DFT results

We ran r²SCAN on Li2MgHf2N4 [Pm, no. 6] and found that its density is 7.43 g/cm³, its energy above competing phases is 105 meV/atom and its cohesive energy is 5.50 eV/atom.